Compound  Symmetry  System  Theory  Result  measured
ordered Mg0.5Zn0.5O  C2/m  under uniaxial strain of +3% in the [010] direction  rev-vdW-DF2  calculated bandgap energy 1.79 eV  Mg0.5Zn0.5O (alloy): band gap = 4.5 eV (film)
Cd4SSe2Te  Cm  -3% uniaxial strain along [010]  GGA-PBE  maximum first-shell bond length around selenium 2.699 angstrom; average Poisson strain 1.000 %  -
theta-alumina  -  under uniaxial strain of +1.6% in the [010] direction  BLYP+D3(BJ)  calculated bandgap energy 5.00 eV  unstrained Al2O3 (θ, C2/m): band gap = 7.4 eV
Ca3Ru2MnO9  P1  -  r²SCAN  maximum spin magnetic moment on a single atom 4.170 Bohr magnetons  -